Simulation summary

C13F4KNNi (P1) by hybrid DFT (HSE06) -> calculated energy gap 0.3 eV